First-principles data

When a surface Mo atom (bonded to 10 Mo, and to N of the adsorbate; 0.1 Å above the adsorbate-free surface's top heavy atom) beside the adsorbed product of the step NH3 → NH2* + H* (NH3 dissociates at a bond to H) on clean (110) surface of molybdenum (adsorbed at a surface density of 0.89 × 10¹⁴ per cm²) is calculated with r2SCAN ΔSCF on r2SCAN+rVV10 geometries (remark: the product may have lower forms), the BE(Mo 3d5/2) relative to the Fermi edge with single-line experimental calibration is 227.83 eV, the Mo 3d5/2 chemical shift referenced to the substrate's own Mo 3d5/2 line is -0.06 eV, the Mo 3d5/2 BE shift from the substrate line (initial-state part only) is 0.05 eV and the Mo 3d5/2 core-level shift from the substrate line (final-state part only) is -0.11 eV.